[SevenNet-l3i5 (machine-learned potential)] Ga4ZnMgO8 in F-43m: E_form = -2.0 eV/atom
[MACE-MPA-0 (machine-learned potential)] WTaTe4 in P-6m2 (remark: doubtful: it includes the strain energy of another functional's geometry): E_form = -0.2 eV/atom
[DFT (PBEsol)] AlCdPtSc in F-43m: E_form = -0.6 eV/atom
[DFT-LDA] Mo3WTaAs5 in P3m1: E_form = -0.3 eV/atom